Computed values

pseudomorphic Al0.25Ga0.75N layer on a GaN(0001) substrate, Ga atom (bonded to 3 N at 1.88 Å and 1 H at 1.93 Å; bonded to the added H; 1.7 Å into the GaN from the interface at the Ga face (0001) of GaN) at interstitial H (charge +1; 0.2 Å into the Al0.25Ga0.75N from the interface at the Ga face (0001) of GaN) in a stack by HSE06 (remark: one small model of the interface; the alloy is an ordered stand-in) => intrinsic-atomic-orbital (IAO) charge of Ga (ground state) 0.86 e
SiO2/GaN(1-100) interface, Ga atom (bonded to 3 N at 1.85 to 1.88 Å; 2.4 Å from the defect's centre; 4.6 Å into the GaN from the interface) (the lower in binding energy of 2 such) at an N vacancy (charge +3; 3.4 Å into the GaN from the interface) in a stack by HSE06 (remark: one small model of the interface) => intrinsic-atomic-orbital (IAO) charge of Ga (ground state) 0.89 e
SiO2 on InGaZnO4 (both amorphous), Ga atom (bonded to 3 O at 1.85 to 1.94 Å and 2 Zn at 2.74 to 2.79 Å; 1.6 Å from the defect's centre; 2.8 Å into the amorphous InGaZnO4 from the interface) at an O vacancy (charge 0; 2.2 Å into the amorphous InGaZnO4 from the interface) in a stack by HSE06 (remark: one small model of the interface) => intrinsic-atomic-orbital (IAO) charge of Ga (ground state) 0.40 e